Compound	Symmetry	Case	Functional	Remark	Volume [Å^3/atom]
Br₃Cl₂In₂Tl₃	Cm, No. 8	-	r²SCAN+rVV10	-	34.0
WAlSe4	Cmmm	-	r²SCAN+SOC	-	22.5
Ag₄CaNi	P6̄m2, No. 187	-	GGA-PBEsol	-	18.7
Al₂Cu₂Pt	P3m1, No. 156	-	HSE	-	14.9
Al₂Ga₄P₃Sb₃	P3m1, No. 156	-	HISS	-	24.2
A15 Mo₃Sn	Pm3̄n, No. 223	-	GGA-PBEsol	-	16.2
TiV2	I4/mmm	-	r²SCAN	-	14.6
LaSiZn	P6̄m2, No. 187	-	PET-OMAD-S (machine-learned potential)	-	21.6
Ge₂IrRhSr	I4̄m2, No. 119	-	r²SCAN	-	19.1
Ag2CdSnSTe3	Cm	-2% uniaxial strain along [010]	PET-OMat-S (machine-learned potential)	-	32.0
GeSi₄Sn₃	Cmm2, No. 35	biaxial ε_∥ = +4.5%, (001) plane	GGA-PBEsol	-	26.5
AsBBaIr₂	I4mm, No. 107	-	HSE	-	19.2
In3AlPSb3	R3m	-	mBEEF	-	31.1
B₃GaTa₃	Imm2, No. 44	-	GAM	doubtful: it relaxed to a cell whose proportions differ from the given one's by over 8%	11.6
Cd₂InN	P6₃/mmc, No. 194	-	r²SCAN	-	19.1
CuGeHf	P4/nmm, No. 129	-	r²SCAN	-	15.8